Computed values

When EtSH adsorbed on TiN(111), with a full layer of O in the places of the next N (coverage 1.08 per nm², intact) is calculated with rev-vdW-DF2 (remark: an idealized termination), the shortest bond length between an S atom of the adsorbate and an Ti atom of the surface is 2.71 angstrom.

When EtSH adsorbed on bare anatase TiO2(101) (coverage 0.86 per nm², intact) is calculated with r2SCAN+rVV10, the shortest bond length between an S atom of the adsorbate and an Ti atom of the surface is 2.71 angstrom.